DFT results

Crystal; System; Functional; Remark; Result
polar orthorhombic (Pca21) ZrO2 with Y on 6.25% of the cation sites and Nb on 6.25% of the cation sites; (001) film at -2% biaxial strain, one quasi-random Zr28Y2Nb2O64 cell, uniform polarization reversal with the polar and spacer layers swapping roles; HSE06 on r2SCAN+rVV10 geometries; not checked against measurements; polarisation switching barrier 34.8 meV per formula unit
polar orthorhombic (Pca21) HfO2 with Sr on 6.25% of the cation sites and compensating vacancies on 3.12% of the O sites; stress-free, one quasi-random Hf30Sr2O62 cell, uniform polarization reversal with oxygen crossing the cation planes, through Pbcm; PBEsol; not checked against measurements; "polarisation switching barrier 143.0 meV per formula unit; E_reversed − E_initial (dopants fixed in place) 0.0 meV per formula unit; spontaneous polarization P_s (half the switched charge along c) 63.3 μC/cm2"
polar orthorhombic (Pca21) HfO2 with Cd on 3.12% of the cation sites and compensating vacancies on 1.56% of the O sites; stress-free, one quasi-random Hf31CdO63 cell, lowest unconstrained path found for polarization reversal in 32 formula units; LDA; not checked against measurements; polarisation switching barrier 53.1 meV per formula unit
polar orthorhombic Hf0.5Zr0.5O2 (space group 29) with cation-site Mg at 3.12% and compensating O vacancies on 1.56% of the O sublattice; film orientation (111), -3% biaxial strain, single quasi-random Zr16Hf15MgO63 supercell, lowest unconstrained path located for switching 32 formula units; HSE06 on r2SCAN+rVV10 geometries; "not checked against measurements; the path passes a structure below both polar states"; polarisation switching barrier 13.8 meV per formula unit
wurtzite AlN with In on 16.7% of the cation sites, with the dopants filling whole columns along c; stress-free, Al40In8N48 cell, lowest unconstrained path found for polarization reversal in 48 formula units; r2SCAN; not checked against measurements; polarisation switching barrier 95.5 meV per formula unit
wurtzite-type Al0.67Sc0.33N with lanthanum substituted on 16.7% of the cation sites; film orientation (0001), +1% biaxial strain, single quasi-random Al24Sc16La8N48 supercell, lowest unconstrained path located for switching 48 formula units; HSE06 on r2SCAN+rVV10 geometries; not checked against measurements; polarisation switching barrier 24.7 meV per formula unit
Y,F-codoped polar orthorhombic ZrO2 (Pca2₁) with Y on 6.25% of cation sites and F on 3.12% of anion sites; 0 GPa, one Zr30Y2O62F2 quasirandom supercell, spatially uniform +P to −P switching, tetragonal pathway; HSE06 on r2SCAN+rVV10 geometries; not checked against measurements; polarisation switching barrier 42.0 meV per formula unit
wurtzite AlN with In on 33.3% of the cation sites; (0001) film at 0% biaxial strain, one quasi-random Al32In16N48 cell, lowest unconstrained path found for polarization reversal in 48 formula units; LDA; not checked against measurements; polarisation switching barrier 99.2 meV per formula unit
wurtzite-type Al0.67Sc0.33N with lanthanum substituted on 8.33% of the cation sites; (0001) film, -2% biaxial strain, Al28Sc16La4N48 SQS cell, homogeneous polarization switching via the h-BN-like structure; HSE06 on r2SCAN+rVV10 geometries; not checked against measurements; polarisation switching barrier 432.7 meV per formula unit
polar orthorhombic (Pca21) HfO2 with Fe on 6.25% of the cation sites and compensating vacancies on 1.56% of the O sites; stress-free, one quasi-random Hf30Fe2O63 cell, uniform polarization reversal through the tetragonal structure; PBEsol; "not checked against measurements; the tetragonal structure is distorted"; "polarisation switching barrier 56.4 meV per formula unit; E_reversed − E_initial (dopants fixed in place) 5.6 meV per formula unit; spontaneous polarization P_s (half the switched charge along c) 50.4 μC/cm2"
polar orthorhombic HfO2 (space group 29) with cation-site Sr at 3.12% and compensating O vacancies on 1.56% of the O sublattice; film orientation (111), -2% biaxial strain, single quasi-random Hf31SrO63 supercell, lowest unconstrained path located for switching 32 formula units; r2SCAN; not checked against measurements; polarisation switching barrier 28.6 meV per formula unit
wurtzite AlN with Zn on 8.33% of the cation sites and Hf on 8.33% of the cation sites; stress-free, one quasi-random Al40Zn4Hf4N48 cell, uniform polarization reversal through the layered hexagonal structure; r2SCAN+rVV10; not checked against measurements; "polarisation switching barrier 186.2 meV per formula unit; E_reversed − E_initial (dopants fixed in place) 2.0 meV per formula unit; spontaneous polarization P_s (half the switched charge along c) 125.5 μC/cm2"